Computed values

r²SCAN gives GaSi2Zr [Cmmm, orthorhombic] a net magnetization of 0.0 μ_B/atom.